Simulation summary

formula; method; remark; segregation energy referenced to the solute's lowest-energy site in bulk Cu (negative values favor segregation) [eV]
Ta migration along the Σ5 (210)[001] symmetric tilt grain boundary in fcc Cu; RPBE; the same calculation in r2SCAN missed its lab check; -0.36